Computed values

Q: What does r²SCAN+rVV10 give for Ge1 In1 Se3 (space group No. 148)?
A: The formation energy from the elements is -0.52 eV/atom.

In the lab, Ba1 Br2 O6 (phase not stated) shows a formation enthalpy of -0.82705 eV/atom (298 K).
Q: What does r²SCANh give for Ba1 Br2 O6 (space group No. 43)?
A: The formation energy from the elements is -0.71 eV/atom.

Task: estimate the DFT (r2SCAN) result for Cs1 Mn1 Se3 Sm1 (space group No. 63).
Answer: formation energy from the elements -1.70 eV/atom

Q: What does DFT (r2SCAN) give for Ca2CuO3 (space group Immm)?
A: The formation energy from the elements is -2.42 eV/atom.

When MoS2 (P63/mmc) is measured, the formation enthalpy is -276.1 kJ/mol (single crystal, 298 K).
Task: estimate the optB86b-vdW result for 1T-MoS2 (space group No. 164).
Answer: formation energy from the elements -0.69 eV/atom

Task: estimate the DFT (r2SCAN) result for Ga9 Rh3 Y2 (space group No. 63).
Answer: formation energy from the elements -0.77 eV/atom

Task: estimate the r²SCANh result for Hg2 Mg1 Se3 (space group No. 9).
Answer: formation energy from the elements -0.69 eV/atom

Task: estimate the PBE0 result for Ga1 O6 Y3 (space group No. 36).
Answer: formation energy from the elements -3.31 eV/atom